First-principles data

Q: What does HSE06 give for missing O atom near the interface of a GeO₂ film on Ge(001) (distance to interface 1 = 2.7 Å, in a-GeO₂, Ge coordination number 2) (remark: one site in one model; the carrier is trapped on other atoms nearby; its rebonding leaves an atom further out short of a bond; a charge may be bound only by the small cell; this method missed its lab check)?
A: The isotropic 73Ge hyperfine splitting constant of the atom bearing the most spin density, in the -1 charge state is -148.1 MHz.